Simulation summary

| Formula | Space group | Method | Calculated band gap [eV] |
|---|---|---|---|
| InAlBAs₃ | Cm, No. 8 | r2SCAN | 0.63 |